First-principles data

With r2SCAN, we obtain for Sr2CoC4 (space group P-1, No. 2) an atomic volume of 16.1 Å^3/atom.
Calculations on BaSrIn6 (space group P-6m2, No. 187) with r2SCAN yield an atomic volume of 30.7 Å^3/atom.
Calculations on Ba2Mg15Al2 (space group R-3m, No. 166) with r2SCAN yield an atomic volume of 25.6 Å^3/atom.
Calculations on HfPt7 (space group I4/mmm, No. 139) with r2SCAN yield an atomic volume of 15.7 Å^3/atom.
With r2SCAN, we obtain for HfTiNb (space group C2/m, No. 12) an atomic volume of 19.3 Å^3/atom.
With r2SCAN, we obtain for La3ScGa2 (space group Ibam, No. 72) an atomic volume of 28.9 Å^3/atom.
With r²SCAN+rVV10, we obtain for C18H16FNO2S2 (space group P-1, No. 2) an atomic volume of 9.9 Å^3/atom.
Calculations on La4Pd2N (space group C2/m, No. 12) with r2SCAN yield an atomic volume of 25.2 Å^3/atom.
Calculations on VRh4Pt (space group Cmmm, No. 65) with r2SCAN yield an atomic volume of 13.8 Å^3/atom.
With r²SCAN+rVV10, we obtain for CeP2Se6 (space group P42/m, No. 84) an atomic volume of 28.2 Å^3/atom.
Calculations on Y3InC (space group Pm-3m) with r2SCAN yield an atomic volume of 23.8 Å^3/atom.
With r²SCAN+U, we obtain for BaTi11O20 (space group P-1, No. 2) an atomic volume of 11.3 Å^3/atom.
Calculations on MgFeIr2 (space group P4/mmm) with r2SCAN yield an atomic volume of 14.1 Å^3/atom.
With r2SCAN, we obtain for RbH5 (space group C2/m, No. 12) an atomic volume of 12.8 Å^3/atom.
With r²SCAN+U, we obtain for HgMnTeO6 (space group P312) an atomic volume of 12.3 Å^3/atom.
Calculations on Na5AgF6 (space group C2/m, No. 12) with r2SCAN yield an atomic volume of 12.7 Å^3/atom.
Calculations on BaLa2Sb2 (space group P4/mbm, No. 127) with r²SCAN+rVV10 yield an atomic volume of 34.9 Å^3/atom.
Calculations on ThPdIn (space group P-62m, No. 189) with r2SCAN yield an atomic volume of 23.3 Å^3/atom.
With r2SCAN, we obtain for Mn5Ru3 (space group Cmmm, No. 65) an atomic volume of 13.5 Å^3/atom.
Calculations on Fr4TlCl5 (space group I4, No. 79) with r²SCAN+rVV10 yield an atomic volume of 41.5 Å^3/atom.
Calculations on Ag4SnTe5 (space group I4/m, No. 87) with r²SCAN+rVV10 yield an atomic volume of 25.4 Å^3/atom.
Calculations on Mg2Ru2Sn (space group P4/mbm, No. 127) with r2SCAN yield an atomic volume of 18.3 Å^3/atom.
With r2SCAN, we obtain for AcCuS2 (space group P21/c) an atomic volume of 23.8 Å^3/atom.
With r2SCAN, we obtain for Ce3Ni2Si4 (space group C2/m, No. 12) an atomic volume of 19.7 Å^3/atom.
Calculations on K2AgSn3S8 (space group R3m, No. 160) with r²SCAN+rVV10 yield an atomic volume of 27.1 Å^3/atom.
With r²SCAN+U, we obtain for Ac3Ni2AlO9 (space group P-3m1, No. 164) an atomic volume of 11.8 Å^3/atom.
Calculations on Sr3Pd2Cu2Ge4 (space group Immm, No. 71) with r2SCAN yield an atomic volume of 21.6 Å^3/atom.
With r2SCAN, we obtain for IrCuZn6 (space group Pmm2, No. 25) an atomic volume of 13.4 Å^3/atom.
With r²SCAN+rVV10, we obtain for AuNb2Te4 (space group C2/m, No. 12) an atomic volume of 24.8 Å^3/atom.
Calculations on Nb5Co (space group Cmmm) with r2SCAN yield an atomic volume of 16.9 Å^3/atom.
With r2SCAN, we obtain for NiCr11S16 (space group P-1) an atomic volume of 16.8 Å^3/atom.
Calculations on Hf4Al3 (space group P6/mmm, No. 191) with r2SCAN yield an atomic volume of 19.1 Å^3/atom.